DFT results

TlAlCl4 (Pnma) was studied in HSE06, where its calculated band gap equals 5.82 eV.